* rhombohedral PbInTe in R-3m: LDA (remark: doubtful: it includes the strain energy of another functional's geometry) formation enthalpy -0.02 eV per atom